Task: estimate the r2SCAN with HSE06 band edges result for the interface between Sr and Si(110).
Answer: electron barrier 0.38 eV and hole barrier 0.74 eV

Q: What does r2SCAN+rVV10 give for the CuBS2(110)/monoclinic Al2O3(100) interface?
A: The work of separation is 0.30 J/m², the shortest distance across is 2.85 Å and the interface dipole is -0.29 eV.